First-principles data

An O atom (of a hydroxyl; neighbours Ga at 1.95 Å (which has 5 O), In at 2.18 Å (6 O), In at 2.51 Å (5 O); H at 0.982 Å; 0.98 Å from the defect) at interstitial H (charge -1; as a hydroxyl; nearest metals Ga at 2.5 Å, In at 2.6 Å, In at 2.7 Å, In at 3.0 Å and In at 3.2 Å) in amorphous In-Ga-Zn-O (In:Ga:Zn = 2:3:1) was studied in r2SCAN ΔSCF (remark: a learned potential made the glass; it may ionize in a larger cell; metals trap two of the electrons, and in HSE06 such forms are almost never as stable as charge +1; without the cell's charged background, about 0.2 eV higher per unit of positive charge), where its O 1s core-level binding energy shift relative to the O average in the defect-free film equals 1.42 eV.

An O atom (bonded to 3 Zr at 2.04 to 2.48 Å and 1 Hf at 2.07 Å; 0.2 Å from the defect's centre; 2.7 Å into the amorphous Hf0.5Zr0.5O2 from the SiO2/Hf0.5Zr0.5O2 interface nearest the channel's lower face) at an O vacancy (charge +2; 2.8 Å into the amorphous Hf0.5Zr0.5O2 from the SiO2/Hf0.5Zr0.5O2 interface nearest the channel's lower face) in a stack of film of Hf0.5Zr0.5O2 on SiO2-covered Si(001) was studied in r2SCAN ΔSCF on HSE06 geometries (remark: atoms' shifts narrowly missed their lab check; one small model of the interface; atoms move off their sites; the defect has rebonded away from its first site; a final state kept from drawing electrons into an empty level), where its O 1s core-level shift (CLS) referenced to the same atom in the defect-free cell equals 1.14 eV.

An O atom (bonded to 2 Al at 1.68 to 1.70 Å with an angle of 164°; 3.0 Å from the defect's centre; 4.8 Å into the amorphous Al2O3 from the interface) at an O vacancy with added 2 H (charge 0; 2.2 Å into the amorphous Al2O3 from the interface) in a stack of amorphous Al2O3/amorphous SiO2 heterostructure was studied in HSE06 ΔSCF (remark: atoms' shifts narrowly missed their lab check; one small model of the interface), where its O 1s core-level shift with respect to the mean binding energy in the interior of a-Al2O3 without the defect equals -1.26 eV.

A Zr dopant on a La site next to a F dopant on an O site in hexagonal La2O3 (P-3m1) (charge +2, on the O site with 6 La at 2.73 Å, atom: O with 1 Zr at 2.17 Å, 4 La at 2.70 to 2.88 Å and 2 O at 2.76 to 2.80 Å, 2.2 Å from the defect) was studied in HSE06 ΔSCF on r2SCAN geometries (remark: such values missed their lab check), where its O 1s binding energy shift with respect to the corresponding site in the pristine bulk equals 0.55 eV and its O 1s core-level shift with respect to the site-averaged pristine bulk value equals 0.28 eV.

Within PBEsol ΔSCF on HSE06 geometries, an O atom (bonded to 4 Zr at 2.15 to 2.33 Å; 2.3 Å from the defect's centre; 5.9 Å into the amorphous ZrO2 from the interface) at an O vacancy (charge 0; 5.7 Å into the amorphous ZrO2 from the interface) in a stack of amorphous ZrO2/amorphous Al2O3 heterostructure (remark: atoms' shifts narrowly missed their lab check; one small model of the interface; includes a wider rearrangement of the stack) is found to have an O 1s core-level shift (CLS) referenced to the same atom in the defect-free cell of 0.02 eV, an initial-state contribution to the O 1s core-level shift relative to the same atom without the defect of 0.17 eV and a final-state (screening) contribution to the O 1s binding energy shift relative to the same atom in the defect-free structure of -0.15 eV.

Within r2SCAN ΔSCF, an Au dopant on a Ti site in antiferrodistortive TiSrO3 (charge -3, atom: O with 1 Ti at 1.86 Å, 1 Au at 1.98 Å and 2 Sr at 2.36 to 2.45 Å, 2.0 Å from the defect) (remark: such values missed their lab check) is found to have an O 1s binding energy shift with respect to the corresponding site in the pristine bulk of 0.10 eV, an O 1s core-level shift with respect to the site-averaged pristine bulk value of 0.10 eV, an initial-state component of the oxygen 1s XPS chemical shift, referenced to the same crystallographic site in the defect-free host of 0.06 eV and a final-state term of the O 1s CLS (referenced to the equivalent site in the defect-free bulk) of 0.04 eV.

Within HSE06 ΔSCF, an O atom (bonded to 3 Hf at 2.03 to 2.17 Å; 5.2 Å from the defect's centre; 1.1 Å into the amorphous HfO2 from the SiO2/HfO2 interface nearest the channel's upper face) at an O vacancy (charge 0; 0.1 Å into the amorphous SiO2 from the SiO2/HfO2 interface nearest the channel's upper face) in a stack of film of HfO2 on SiO2-covered Si(001) (remark: atoms' shifts narrowly missed their lab check; one small model of the interface; includes this model's interface dipole) is found to have an O 1s BE shift vs. the mean BE inside defect-free a-SiO2 on the channel's top surface of -1.51 eV.

An O atom (bonded to 1 Al at 1.94 Å, 1 Ga at 2.10 Å and 2 Hf at 2.27 to 2.28 Å; bonded to the added Al; 0.9 Å into the amorphous InGa3Zn2O8 from the interface) at Al on Ga's site with added H (charge +1; 1.4 Å into the amorphous InGa3Zn2O8 from the interface) in a stack of amorphous HfO2/amorphous InGa3Zn2O8 heterostructure was studied in r2SCAN ΔSCF on HSE06 geometries (remark: atoms' shifts narrowly missed their lab check; one small model of the interface), where its O 1s core-level shift with respect to the mean binding energy in the interior of a-InGa3Zn2O8 without the defect equals -0.22 eV.

Within LAK ΔSCF on r2SCAN geometries, an O atom (of a hydroxyl; neighbours In at 2.22 Å (which has 6 O), In at 2.23 Å (6 O); H at 0.968 Å; 0.97 Å from the defect) at interstitial H (charge -1; as a hydroxyl; nearest metals In at 2.5 Å, In at 2.6 Å, In at 2.8 Å, In at 2.9 Å and In at 3.3 Å) in amorphous In-Zn mixed oxide with a molar In-to-Zn ratio of 1:2 (remark: a learned potential made the glass; metals trap two of the electrons, and in HSE06 such forms are almost never as stable as charge +1; includes a lasting rearrangement of the glass; without the cell's charged background, about 0.2 eV higher per unit of positive charge) is found to have an O 1s core-level binding energy shift relative to the O average in the defect-free film of 1.65 eV.

An O atom (bonded to 3 Hf at 1.99 to 2.27 Å; 3.3 Å from the defect's centre; 4.3 Å into the amorphous Hf0.5Zr0.5O2 from the interface) at interstitial H (charge -2; spin moment 1 μB; 4.5 Å into the amorphous Hf0.5Zr0.5O2 from the interface) in a stack of amorphous Hf0.5Zr0.5O2 on amorphous SiO2 was studied in HSE06 ΔSCF (remark: atoms' shifts narrowly missed their lab check; one small model of the interface; the mean of any spin-split line; includes a wider rearrangement of the stack), where its O 1s core-level shift (CLS) referenced to the same atom in the defect-free cell equals -0.35 eV.

An O atom (bonded to 1 H at 0.99 Å and 2 Al at 1.77 to 1.99 Å; bonded to the added H; 4.1 Å into the amorphous Al2O3 from the interface) at an O vacancy with added H (charge +3; 3.4 Å into the amorphous Al2O3 from the interface) in a stack of amorphous Al2O3/amorphous InGaZnO4 heterostructure was studied in PBEsol ΔSCF on HSE06 geometries (remark: atoms' shifts narrowly missed their lab check; one small model of the interface; includes a wider rearrangement of the stack; atoms move off their sites; the passivant doesn't stay bonded at the defect), where its O 1s core-level shift (CLS) referenced to the same atom in the defect-free cell equals 1.59 eV, its initial-state contribution to the O 1s core-level shift relative to the same atom without the defect equals 1.22 eV and its final-state (screening) contribution to the O 1s binding energy shift relative to the same atom in the defect-free structure equals 0.37 eV.

An O atom (bonded to H and C, and to Al of the surface) of intact adsorbed HCOOH on bare Al(111) (coverage 0.91 per nm²) was studied in r2SCAN ΔSCF on r2SCAN+rVV10 geometries (remark: not checked against measurements), where its O 1s BE shift (adsorbate-free surface WF added, ref. O bound to H and C in HCOOH gas) equals -3.38 eV, its initial-state part of the O 1s shift (relative to O bonded to H and C in gaseous HCOOH, after adding the adsorbate-free surface's work function) equals 0.13 eV and its final-state (screening) part of the O 1s shift (relative to O bonded to H and C in gaseous HCOOH, after adding the adsorbate-free surface's work function) equals -3.51 eV.

An O atom (bonded to 1 Si at 1.63 Å and 2 Hf at 2.15 to 2.17 Å; 4.7 Å from the defect's centre; 0.2 Å into the amorphous SiO2 from the interface) at an O vacancy with added 2 F (charge 0; 0.8 Å into the amorphous HfO2 from the interface) in a stack of amorphous HfO2/amorphous SiO2 heterostructure was studied in HSE06 ΔSCF (remark: atoms' shifts narrowly missed their lab check; one small model of the interface; includes a wider rearrangement of the stack), where its O 1s core-level shift (CLS) referenced to the same atom in the defect-free cell equals 0.85 eV.

An O atom (bonded to 4 Al at 1.94 to 2.17 Å; 2.7 Å from the defect's centre; 2.0 Å into the amorphous Al2O3 from the interface) at an O vacancy (charge +2; 1.9 Å into the amorphous Al2O3 from the interface) in a stack of amorphous Al2O3/amorphous InGa3Zn2O8 heterostructure was studied in HSE06 ΔSCF (remark: atoms' shifts narrowly missed their lab check; one small model of the interface), where its O 1s core-level shift (CLS) referenced to the same atom in the defect-free cell equals 1.20 eV.

An O atom (in O3Ru; bonded to Ru, and to Si of the surface; O-Ru 2.01 Å, O-surface Si 1.62 Å) of reacted RuO4 (split into O3Ru (on Co and Si) and O (on Co and Si)) on clean Si-Co-Si trilayer-terminated CoSi2(111) (coverage 0.91 per nm²) was studied in r2SCAN ΔSCF on r2SCAN+rVV10 geometries (remark: not checked against measurements; other products may be lower), where its O 1s binding energy shift relative to O bonded to Ru in gas-phase RuO4 (work function of the adsorbate-free surface added) equals -4.77 eV, its O 1s BE shift, initial-state part (adsorbate-free surface WF added, reference: O bonded to Ru in gas-phase RuO4) equals -2.06 eV and its O 1s BE shift due to final-state effects, referenced to O bound to Ru in RuO4 vapor (WF of the adsorbate-free surface added to the BE) equals -2.71 eV.

An O atom (bonded to 1 Si at 1.62 Å and 1 Sb at 1.98 Å with an angle of 135°; bonded to the added Sb; 1.7 Å into the amorphous SiO2 from the interface) at a Si dangling bond (backed by three O) with Sb in place of the Si (charge 0; 3.0 Å into the amorphous SiO2 from the interface) in a stack of SiO2 on Si(001) was studied in PBEsol ΔSCF on HSE06 geometries (remark: atoms' shifts narrowly missed their lab check; one small model of the interface), where its O 1s core-level shift with respect to the mean binding energy in the interior of a-SiO2 without the defect equals -1.49 eV, its initial-state contribution to the O 1s core-level shift relative to the mean line position inside defect-free amorphous SiO2 equals -0.26 eV and its screening contribution to the O 1s binding-energy shift with respect to the average inside the a-SiO2 without the defect equals -1.23 eV.